Calculated properties

SnCd4SeTe4 (R3m) was studied in PBEsol+D3(BJ), where its effective mass of electrons equals 0.27 m_e.

LaPdSb (No. 216) was studied in PBEsol, where its effective mass of electrons equals 0.42 m_e.

Mo3S3SeTe2 (No. 8) was studied in r²SCAN+D3(BJ), where its effective mass of electrons equals 0.76 m_e.

Within PBEsol, Cd2Zn2SSe3 (No. 156) is found to have an effective mass of electrons of 0.09 m_e.

K2PtS2 (No. 71) was studied in PBEsol, where its effective mass of electrons equals 0.61 m_e.

Within TASK, barium aluminum tantalate (No. 225) is found to have an effective mass of electrons of 0.98 m_e.

CsLi2Sb (No. 38) was studied in WC, where its effective mass of electrons equals 0.23 m_e.

CsAuZnTeSe (No. 12) was studied in BEEF-vdW, where its effective mass of electrons equals 0.28 m_e.

CsTlSiCl5Br (Imm2) was studied in r2SCAN, where its effective mass of electrons equals 0.58 m_e.

Within LDA, Sr3SSe2 (No. 164) is found to have an effective mass of electrons of 0.37 m_e.

TlZrS2Cl (No. 11) was studied in PBEsol (remark: doubtful), where its effective mass of electrons equals 0.82 m_e.

Within PBEsol, KRbGa2F6 (No. 1) is found to have an effective mass of electrons of 0.96 m_e.